Simulation summary

Calculations on substitutional Te (TeC) in cubic diamond (C) (charge +1, 1 unpaired electron) with HSE06 (remark: from a small supercell, whose images affect the defect strongly) yield a distance between Te and its 2 nearest C neighbours of 1.88 Å, a Te–C bond-stretching stiffness for each of the 2 C atoms closest to Te of 31.4 eV/Å², a distance between Te and its 3rd closest C neighbor of 1.89 Å, a Te–C stretching force constant for the 3rd nearest C atom of 24.6 eV/Å², an interatomic distance r(Te–C) to the 4th closest C atom of 1.91 Å and a spring constant along the line from tellurium to the 4th closest carbon atom of 29.0 eV/Å².